Formula  Symmetry  Case  Functional  Remark  Result
beta-Ga$_{2}$O$_{3}$  C2/m  interstitial N (N$_\text{i}$)  r²SCAN  the spin is unsure; a lower state may be missing  local moment on the N atom (charge +1, in its PAW sphere) 0.74 μB; local moment on the N atom (charge 0, in its PAW sphere) 0.47 μB
LiNbO3-type TaLiO$_{3}$  -  interstitial N (N$_\text{i}$)  r²SCAN  the spin is unsure; a lower state may be missing  local moment on the N atom (charge 0, in its PAW sphere) 0.42 μB